ωB97X-D3(BJ) predicts that the product complex of the gas-phase reaction Ti(N(CH3)2)4 + cyclo[NHSiH2NHSiH2] → Ti(cyclo[NSiH2NHSiH2])(N(CH3)2)3 + HN(CH3)2 (singlet; second reactant: a molecular model of a silazane ring of two Si; surface modeled: silicon nitride) has a length of the extra titanium-silicon bond connecting the two reaction partners of 2.84 Å, a Ti–Si Mayer BO (additional inter-reactant bond) of 0.15, a length of the extra nitrogen-silicon bond connecting the two reaction partners of 2.03 Å, a N–Si Mayer BO (additional inter-reactant bond) of 0.51 and a net charge of the first reactant fragment from Hirshfeld population analysis of 0.37 e.

ωB97X-D3(BJ) predicts that the homogeneous gas-phase silylation step TiF4 + Si2H6 → Ti(SiH3)F3 + SiH3F has a Ti-Si distance (new bond, first product) of 2.54 Å, a MBO(Ti–Si) for the new bond in the first product of 0.96, a charge on Ti in the first product from Hirshfeld population analysis of 0.65 e, a new Si–F bond length in the second product of 1.61 Å, a Mayer bond order between the newly bonded Si and F atoms in the second product of 1.06 and a charge on the silicon centre in the second product by Hirshfeld partitioning of 0.43 e.

ωB97X-D3(BJ) predicts that the gas-phase silylation TiCpCl3 + SiH4 → Ti(SiH3)Cl3 + CpH has a Ti-Si distance (new bond, first product) of 2.51 Å, a MBO(Ti–Si) for the new bond in the first product of 0.97, a charge on Ti in the first product from Hirshfeld population analysis of 0.35 e, a new H–C bond length in the second product of 1.11 Å and a Mayer bond order between the newly bonded H and C atoms in the second product of 0.92.

ωB97X-D3(BJ) gives the gas-phase silylation Ti(N(CH3)2)3Cp + Si2H6 → Ti(N(CH3)2)2(SiH3)Cp + SiH3N(CH3)2 a Ti-Si distance (new bond, first product) of 2.55 Å, a MBO(Ti–Si) for the new bond in the first product of 0.89, a charge on Ti in the first product from Hirshfeld population analysis of 0.32 e, a new Si–N bond length in the second product of 1.72 Å, a Mayer bond order between the newly bonded Si and N atoms in the second product of 1.11 and a charge on the silicon centre in the second product by Hirshfeld partitioning of 0.34 e.

ωB97X-D3(BJ) predicts that gaseous Ti(SiCl3)Cl3⁻ (doublet, anion of: trichloro(trichlorosilyl)titanium) has a titanium–silicon distance of 2.559 Å, a minimum Ti–Cl distance between central atom and ligand of 2.245 Å, a max. central atom-ligand distance d(Ti-Cl) of 2.274 Å, a smallest angle subtended at titanium by two bonded chlorine atoms of 110 deg, a largest angle subtended at Ti by two Cl atoms of 122 deg and a Cl-Ti-Si bond angle (min.) of 99 deg.

ωB97X-D3(BJ) predicts that the homogeneous gas-phase silylation step TiI4 + Si2Cl6 → Ti(SiCl3)I3 + SiCl3I has a Ti-Si distance (new bond, first product) of 2.49 Å, a MBO(Ti–Si) for the new bond in the first product of 0.90, a charge on Ti in the first product from Hirshfeld population analysis of 0.17 e, a new Si–I bond length in the second product of 2.39 Å, a Mayer bond order between the newly bonded Si and I atoms in the second product of 1.24 and a charge on the silicon centre in the second product by Hirshfeld partitioning of 0.29 e.